Relaxed structures from a DFT study of the aqueous cleavage of the Si-Si bond of SiH(NH2)2-SiH3 (a cluster model of silicon-rich nitride) by water; 3 further explicit waters

They can include metastable forms and fragments. Learned potentials proposed many of the starting structures.

The reactants' complex (16 H, 2 N, 4 O and 2 Si atoms, singlet), relaxed in B3LYP-D4 in a continuum of water:
24
pbc="F F F"
N -0.54 0.499 1.594
Si -0.477 -1.194 1.187
N -0.053 -1.288 -0.497
Si 1.151 -2.413 2.37
O 2.039 0.496 -1.085
O -1.659 2.028 -0.541
O -2.345 -0.033 -2.208
O 0.765 2.85 -1.649
H -1.083 0.734 2.427
H 0.354 0.992 1.645
H -1.84 -1.7 1.511
H -0.764 -0.955 -1.16
H 0.302 -2.188 -0.823
H 2.497 -1.807 2.17
H 1.218 -3.835 1.934
H 0.851 -2.392 3.828
H 1.317 -0.151 -0.845
H 2.59 0.561 -0.29
H -0.842 2.384 -0.962
H -1.318 1.499 0.226
H -2.049 0.209 -3.098
H -2.128 0.754 -1.645
H 1.266 2.013 -1.473
H 0.747 2.933 -2.615

The products' complex (16 H, 2 N, 4 O and 2 Si atoms, singlet), relaxed in B3LYP-D4 in a continuum of water:
24
pbc="F F F"
N -0.48 -0.386 -2.256
Si 1.003 -0.646 -0.884
N 2.636 -0.875 0.249
Si -1.54 2.275 0.981
O 1.491 0.951 -1.066
O 0.438 -0.783 2.817
O -0.007 -1.106 0.263
O -2.553 -1.632 0.09
H -1.192 0.292 -1.965
H -0.97 -1.274 -2.394
H 1.6 -1.611 -1.844
H 2.717 -1.844 0.57
H 3.502 -0.651 -0.251
H -1.389 2.169 -0.49
H -2.428 1.193 1.469
H -0.214 2.17 1.634
H -2.999 -0.871 0.487
H -0.14 -0.091 -3.177
H -1.567 -1.406 0.14
H -2.147 3.59 1.314
H 0.278 -0.897 1.825
H 2.613 -0.289 1.089
H 0.909 1.547 -1.557
H 0.439 0.175 2.956

An intermediate (16 H, 2 N, 4 O and 2 Si atoms, singlet), relaxed in B3LYP-D4 in a continuum of water:
24
pbc="F F F"
N 0.919 -1.574 1.198
Si 0.872 -0.19 -0.331
N 1.071 1.187 -1.851
Si 0.216 -1.845 -1.883
O 0.052 1.302 2.991
O -2.541 -0.553 0.877
O -1.356 2.905 -0.467
O -0.237 0.697 0.431
H 0.006 -2.005 1.373
H 1.19 -1.107 2.07
H 2.332 -0.015 -0.104
H 1.772 0.929 -2.554
H 1.372 2.085 -1.458
H -0.761 -1.296 -2.865
H -0.415 -3.024 -1.226
H 1.383 -2.347 -2.666
H -0.062 1.064 2.023
H 1.589 -2.336 1.05
H -1.664 -0.094 0.724
H -2.333 -1.283 1.478
H -1.97 3.174 0.231
H 0.196 1.373 -2.352
H -0.929 2.062 -0.123
H -0.703 0.89 3.435

An intermediate (16 H, 2 N, 4 O and 2 Si atoms, singlet), relaxed in B3LYP-D4 in a continuum of water:
24
pbc="F F F"
N -1.646 0.841 2.023
Si -0.055 -0.56 1.387
N -1.248 -1.119 0.229
Si 1.159 1.401 0.889
O 1.865 -1.969 -1.775
O 1.126 -1.751 0.888
O -1.345 0.602 -1.966
O 1.179 0.473 -2.988
H -2.009 1.455 1.288
H -2.448 0.319 2.391
H -0.128 -0.937 2.825
H -1.054 -2.039 -0.166
H -2.232 -1.074 0.487
H 0.366 2.364 0.074
H 1.526 2.119 2.146
H 2.428 1.136 0.155
H 1.658 -1.099 -2.181
H -1.329 1.445 2.787
H 1.956 -1.722 1.387
H 1.598 -1.877 -0.832
H -1.981 0.215 -2.585
H 0.259 0.578 -2.634
H 1.672 1.23 -2.639
H -1.318 -0.031 -1.191

An intermediate (16 H, 2 N, 4 O and 2 Si atoms, singlet), relaxed in B3LYP-D4 in a continuum of water:
24
pbc="F F F"
N -0.042 -1.399 0.187
Si 0.17 0.054 -1.161
N 0.267 1.474 -2.634
Si 2.529 -0.017 -1.07
O 0.883 -0.214 2.779
O -2.883 -1.341 1.238
O -1.461 0.665 2.092
O -0.663 1.156 -0.269
H 0.409 -1.183 1.091
H 0.352 -2.282 -0.152
H -0.515 -0.809 -2.157
H 0.727 1.142 -3.488
H 0.745 2.336 -2.349
H 3.057 1.308 -0.639
H 3.105 -0.301 -2.415
H 3.045 -1.046 -0.126
H -0.986 0.962 0.699
H -1.039 -1.572 0.399
H -3.492 -1.008 0.562
H -2.425 -0.516 1.611
H -1.858 1.439 2.514
H -0.683 1.75 -2.904
H -0.043 0.172 2.623
H 0.8 -0.769 3.568

An intermediate (16 H, 2 N, 4 O and 2 Si atoms, singlet), relaxed in B3LYP-D4 in a continuum of water:
24
pbc="F F F"
N -0.093 -1.708 0.284
Si 0.126 0.016 -0.746
N 0.367 1.724 -1.797
Si 2.531 -0.408 -0.911
O 0.202 0.922 0.768
O -3.148 -0.446 1.441
O -0.923 0.114 3.087
O -1.624 0.281 -0.707
H 0.476 -1.747 1.135
H 0.154 -2.525 -0.28
H 0.004 -0.762 -2.058
H 0.687 1.547 -2.754
H 1.031 2.381 -1.376
H 2.824 -1.881 -0.942
H 3.493 0.126 0.118
H 3.085 0.098 -2.212
H -2.041 -0.113 -1.485
H -1.065 -1.834 0.581
H -2.644 -0.166 0.636
H -2.497 -0.293 2.159
H -1.028 0.9 3.643
H -0.526 2.22 -1.87
H -0.5 0.444 2.249
H 1.111 1.112 1.036

An intermediate (16 H, 2 N, 4 O and 2 Si atoms, singlet), relaxed in B3LYP-D4 in a continuum of water:
24
pbc="F F F"
N -1.66 1.585 -0.741
Si -1.027 -0.299 -0.658
N -0.475 -2.193 -0.698
Si 3.195 -1.62 -0.787
O -1.778 -0.578 0.786
O 0.929 1.928 1.542
O 0.523 0.275 -0.668
O -1.579 1.459 2.592
H -1.353 2.032 -1.612
H -1.323 2.177 0.026
H -1.765 -0.536 -1.917
H -1.297 -2.806 -0.666
H 0.039 -2.433 -1.553
H 3.963 -1.791 -2.096
H 3.111 -3.103 -0.428
H 4.4 -1.287 0.091
H -2.148 2.233 2.468
H -2.684 1.641 -0.729
H -0.684 1.742 2.28
H 1.331 -0.353 -0.708
H 0.88 1.387 0.72
H 0.126 -2.461 0.089
H -1.848 0.173 1.427
H 1.122 2.829 1.24
